r²SCAN+rVV10 gives Cs2Nb3Tc3S6 in Pm a ΔEf of -1.09 eV per atom. r²SCAN+rVV10 gives rhombohedral Mg2SeS in R-3m, #166 a ΔEf of -1.57 eV per atom.